Task: estimate the DFT-PBE result for Ta2NbAlCN3 [Pmm2] (remark: doubtful: the cell and its end members may not have kept one structure).
Answer: energy of mixing from Nb3AlCN3 and Ta3AlCN3 in the Pmm2 structure -19.73 meV/atom